scattering in proportion to the density of states in r2SCAN with spin-orbit coupling run on PdNa₂H₆ (Fm3̄m), temperature: 300, doping: 20 finished: Seebeck coefficient at 300 K and an electron concentration of 10²⁰ cm⁻³ with a scattering rate proportional to the density of states = -82 μV K⁻¹, thermopower at p = 10²⁰ cm⁻³ and T = 300 K with a scattering rate proportional to the density of states = 344 μV K⁻¹
scattering in proportion to the density of states in r2SCAN with spin-orbit coupling run on MgZrNi2Bi2 (I-42d), temperature: 300, doping: 20 finished: Seebeck coefficient at 300 K and an electron concentration of 10²⁰ cm⁻³ with a scattering rate proportional to the density of states = -161 μV K⁻¹, thermopower at p = 10²⁰ cm⁻³ and T = 300 K with a scattering rate proportional to the density of states = 26 μV K⁻¹
scattering in proportion to the density of states in r2SCAN with spin-orbit coupling run on zinc-blende HgSe, temperature: 300, doping: 20 finished: Seebeck coefficient at 300 K and an electron concentration of 10²⁰ cm⁻³ with a scattering rate proportional to the density of states = -3 μV K⁻¹, thermopower at p = 10²⁰ cm⁻³ and T = 300 K with a scattering rate proportional to the density of states = 26 μV K⁻¹
scattering in proportion to the density of states in r2SCAN with spin-orbit coupling run on TlTbLi₂ (Fm3̄m), temperature: 300, doping: 20 finished: Seebeck coefficient at 300 K and an electron concentration of 10²⁰ cm⁻³ with a scattering rate proportional to the density of states = 8 μV K⁻¹, thermopower at p = 10²⁰ cm⁻³ and T = 300 K with a scattering rate proportional to the density of states = 12 μV K⁻¹
scattering in proportion to the density of states in r2SCAN with spin-orbit coupling run on AgHoPF (P4/nmm), temperature: 300, doping: 20 finished: Seebeck coefficient at 300 K and an electron concentration of 10²⁰ cm⁻³ with a scattering rate proportional to the density of states = 9 μV K⁻¹, thermopower at p = 10²⁰ cm⁻³ and T = 300 K with a scattering rate proportional to the density of states = 75 μV K⁻¹
scattering in proportion to the density of states in r2SCAN with spin-orbit coupling run on CsLiCd2Bi2 (P-3m1), temperature: 300, doping: 20 finished: Seebeck coefficient at 300 K and an electron concentration of 10²⁰ cm⁻³ with a scattering rate proportional to the density of states = -11 μV K⁻¹, thermopower at p = 10²⁰ cm⁻³ and T = 300 K with a scattering rate proportional to the density of states = 61 μV K⁻¹
scattering in proportion to the density of states in r2SCAN with spin-orbit coupling run on Mg₅SiSb₂ (R3̄m), temperature: 300, doping: 20 finished: Seebeck coefficient at 300 K and an electron concentration of 10²⁰ cm⁻³ with a scattering rate proportional to the density of states = -36 μV K⁻¹, thermopower at p = 10²⁰ cm⁻³ and T = 300 K with a scattering rate proportional to the density of states = 21 μV K⁻¹
scattering in proportion to the density of states in r2SCAN with spin-orbit coupling run on CaBaGe (P4/nmm), temperature: 300, doping: 20 finished: Seebeck coefficient at 300 K and an electron concentration of 10²⁰ cm⁻³ with a scattering rate proportional to the density of states = 3 μV K⁻¹, thermopower at p = 10²⁰ cm⁻³ and T = 300 K with a scattering rate proportional to the density of states = 37 μV K⁻¹
scattering in proportion to the density of states in r2SCAN run on TlSe-type InTlSe₂, temperature: 300, doping: 20 finished: Seebeck coefficient at 300 K and an electron concentration of 10²⁰ cm⁻³ with a scattering rate proportional to the density of states = -35 μV K⁻¹, thermopower at p = 10²⁰ cm⁻³ and T = 300 K with a scattering rate proportional to the density of states = 48 μV K⁻¹
scattering in proportion to the density of states in r2SCAN with spin-orbit coupling run on BeNb₂BP (P6̄m2), temperature: 300, doping: 20 finished: Seebeck coefficient at 300 K and an electron concentration of 10²⁰ cm⁻³ with a scattering rate proportional to the density of states = -3 μV K⁻¹, thermopower at p = 10²⁰ cm⁻³ and T = 300 K with a scattering rate proportional to the density of states = 5 μV K⁻¹
scattering in proportion to the density of states in r2SCAN with spin-orbit coupling run on ordered Sn₀.₅Ge₀.₅I₂ (P2₁), temperature: 300, doping: 20 finished: Seebeck coefficient at 300 K and an electron concentration of 10²⁰ cm⁻³ with a scattering rate proportional to the density of states = -179 μV K⁻¹, thermopower at p = 10²⁰ cm⁻³ and T = 300 K with a scattering rate proportional to the density of states = 121 μV K⁻¹
scattering in proportion to the density of states in r2SCAN with spin-orbit coupling run on Cs2PtI6 (Fm-3m), temperature: 300, doping: 20 finished: Seebeck coefficient at 300 K and an electron concentration of 10²⁰ cm⁻³ with a scattering rate proportional to the density of states = -67 μV K⁻¹, thermopower at p = 10²⁰ cm⁻³ and T = 300 K with a scattering rate proportional to the density of states = 124 μV K⁻¹
scattering in proportion to the density of states in r2SCAN with spin-orbit coupling run on InRhRuTi (R3̄m), temperature: 300, doping: 20 finished: Seebeck coefficient at 300 K and an electron concentration of 10²⁰ cm⁻³ with a scattering rate proportional to the density of states = 28 μV K⁻¹, thermopower at p = 10²⁰ cm⁻³ and T = 300 K with a scattering rate proportional to the density of states = 29 μV K⁻¹
scattering in proportion to the density of states in r2SCAN run on Cu₃K₃P₂ (R3̄m), temperature: 300, doping: 20 finished: Seebeck coefficient at 300 K and an electron concentration of 10²⁰ cm⁻³ with a scattering rate proportional to the density of states = -96 μV K⁻¹, thermopower at p = 10²⁰ cm⁻³ and T = 300 K with a scattering rate proportional to the density of states = 153 μV K⁻¹